DFT results

According to DD-RSH-CAM with spin-orbit coupling, Ag2ZnGeSe4 [I-4] has a computed band gap of 1.6 eV.
According to an optimally tuned hybrid with spin-orbit coupling, sodium lanthanum sulfide (NaLaS2) [P-3m1, #164] has a computed band gap of 4.0 eV.
At the r2SCAN+D3 level, zirconium triiodide (ZrI3) [P63/mcm, #193] shows a computed band gap of 0.0 eV.
As measured, Pd3Y (Pm-3m) has a band gap of 0 eV (a metal, no gap). At the PBE level, L12 Pd3Y shows a computed band gap of 0.0 eV.
According to HSE06, Cs3P11 [Pbcn, #60] has a computed band gap of 2.7 eV.
According to r2SCAN+U, AgF3Mn [Fddd, #70] has a computed band gap of 1.6 eV.
At the HSE06 level, Cs4NiPtSb4 [C2/m, #12] shows a computed band gap of 1.3 eV.
According to HSE06, CrSSe3V3 [P1, #1] has a computed band gap of 1.7 eV.